First-principles data

YFe6Ga6 (space group Immm, #71), same cell size and shape as HfFe6Ga6 by DFT-LDA => mean distance to the nearest neighbour 2.466 Å, mean distance from the Y site to its 20 nearest neighbours 3.025 Å
K4GaTaCl12 (space group R-3m), on the lattice of K4InTaCl12 by GGA-PBEsol => mean distance to the nearest neighbour 2.534 Å, mean distance from the Ga site to its 6 nearest neighbours 2.383 Å
CsMgBr3 (space group P63/mmc), on the lattice of CsCdBr3 by GGA-PBEsol => mean distance to the nearest neighbour 2.910 Å, mean distance from the Mg site to its 6 nearest neighbours 2.684 Å
RbBiF4 (space group R-3m, #166), same cell size and shape as KBiF4 by r2SCAN meta-GGA => mean distance to the nearest neighbour 2.364 Å, mean distance from the Rb site to its 8 nearest neighbours 2.767 Å
Tl8C4Te2SeS (space group R3m), +2% biaxial strain in the (11-20) plane, other dimensions held by GGA-PBEsol => mean distance to the nearest neighbour 2.419 Å, shortest distance from S to its first shell of neighbours 2.663 Å, longest distance from S to its first shell of neighbours 2.888 Å
La3FeAl2O9 (space group P4/mmm, #123), (001) biaxial strain, ε∥ = -3.6%, ε⊥ = 0 by GGA-PBEsol => mean distance to the nearest neighbour 1.984 Å, shortest distance from O to its first shell of neighbours 1.819 Å, longest distance from O to its first shell of neighbours 1.928 Å
Ga5SbP4As2 (space group Cm, #8), same cell size and shape as Ga5AlP4As2 by GGA-PBEsol => mean distance to the nearest neighbour 2.365 Å, mean distance from the Sb site to its 4 nearest neighbours 2.671 Å
NiN (space group F-43m) by GGA-PBEsol => mean distance to the nearest neighbour 1.847 Å, lattice constant a 4.265 Å, mean distance from the Ni site to its 4 nearest neighbours 1.847 Å
W2MoTe2SSe3, isolated sheet, in-plane strain: -0.75%, biaxial by GGA-PBE => mean distance to the nearest neighbour 2.539 Å, height between the outermost atoms 3.914 Å, shortest distance from Se to its first shell of neighbours 2.534 Å, longest distance from Se to its first shell of neighbours 2.555 Å
Ge2Sb2Te, isolated sheet by GGA-PBEsol => mean distance to the nearest neighbour 2.641 Å, height between the outermost atoms 7.919 Å, lattice constant a 3.985 Å, mean distance from the Sb site to its 3 nearest neighbours 2.631 Å
Y2ScInN4 (space group R3m, #160), (0001) biaxial strain, ε∥ = -4.5%, ε⊥ = 0 by GGA-PBE => mean distance to the nearest neighbour 2.289 Å, shortest distance from In to its first shell of neighbours 2.294 Å, longest distance from In to its first shell of neighbours 2.316 Å
SnGe6Pb (space group P3m1, #156), (0001) biaxial strain, ε∥ = +2.25%, ε⊥ = 0 by DFT-LDA => mean distance to the nearest neighbour 2.538 Å, shortest distance from Sn to its first shell of neighbours 2.613 Å, longest distance from Sn to its first shell of neighbours 2.668 Å